Calculated properties

When AlB7N8 (Cmm2) is calculated with PBE+D3(BJ), the direction-averaged hole mass mh (harmonic mean) is 1.681 mₑ.
Measurements on unstrained C (diamond, Fd-3m) find a hole mass of 0.75 m_e (298 K). We ran GFN1-xTB (tight binding) on cubic diamond (carbon) (ε_biax = -1.5% in the (001) plane, all other strains zero) and found that its direction-averaged hole mass mh (harmonic mean) is 0.413 mₑ, its strain energy is 10.73 meV per atom and its average of the two in-plane principal stresses (tension taken as positive) is -21.21 GPa.
We ran DFT (LDA) on Ba2ZrSnO6 (P4/mmm) and found that its direction-averaged hole mass mh (harmonic mean) is 1.199 mₑ.
We ran GLLB-SC on spinel Y2CdS4 ((001)-plane biaxial strain: -1.5%) and found that its direction-averaged hole mass mh (harmonic mean) is 0.675 mₑ.
We ran DFT (LDA) on GaAl5PAs5 (Cm) and found that its direction-averaged hole mass mh (harmonic mean) is 0.215 mₑ.
When Sc2In2AlN5 (C2/m) is calculated with mBJ, the direction-averaged hole mass mh (harmonic mean) is 0.775 mₑ.
We ran PBE+D3(BJ) on MgZn2Te3 (P63mc) (keeping the CdZn2Te3 lattice) and found that its direction-averaged hole mass mh (harmonic mean) is 0.273 mₑ.
Measurements on KBr (Fm-3m) at ambient pressure find a melting point of 735 °C, or 1008 K. When rock-salt potassium bromide (at 2 GPa) is calculated with DFT (r2SCAN), the direction-averaged hole mass mh (harmonic mean) is 1.227 mₑ and the Tm is 1198 K.
When YGe2TaO6 (P4/mmm) is calculated with DFT-PBEsol (remark: doubtful), the direction-averaged hole mass mh (harmonic mean) is 1.837 mₑ.
When KAgO (I4/mmm) is calculated with DFT (LDA), the direction-averaged hole mass mh (harmonic mean) is 3.010 mₑ.
When Ge5O6 (P21/c) is calculated with rev-vdW-DF2, the direction-averaged hole mass mh (harmonic mean) is 0.987 mₑ.
When perovskite cadmium metastannate ([010] axis strained uniaxially by +2.25%) is calculated with mBJ, the direction-averaged hole mass mh (harmonic mean) is 2.424 mₑ.